First-principles data

Calculations on the reaction N-H* + HfCl4 → N-HfCl3* + HCl on aminated m-HfO$_{2}$(001) slab carrying bridge-bonded NH$_{2}$ (3.8 nm⁻²) and bridge-bonded OH (3.8 nm⁻²) (1.06 nm² surface unit cell) with rev-vdW-DF2//r2SCAN+rVV10 (remark: not checked against measurements; the slab has a lower form) yield a reaction energy (from the separated reactants to the adsorbed products) of -0.99 eV, a reaction energy (from the separated reactants to the separated products) of -0.65 eV and a desorption energy of the gaseous product of 0.34 eV. Calculations on MoCl5 adsorbed on a full inhibitor layer of benzoic acid (bound by PhCOOH + OH* → C7H5O2* + H2O; 3.4 per nm²), less one molecule per cell, on amorphous SiO$_{2}$ film surface with an areal OH density of 4.1/nm² (supercell area 1.45 nm², p$_{gas}$ = 10 Pa) with transition-state theory on rev-vdW-DF2//r2SCAN+rVV10 (remark: not checked against measurements; one patch of a glass that a learned potential made; the slab has a lower form; with estimated vibrations) yield a log10 of the equilibrium fractional coverage by the intact molecule, ignoring reactions (400 °C) of -5.8.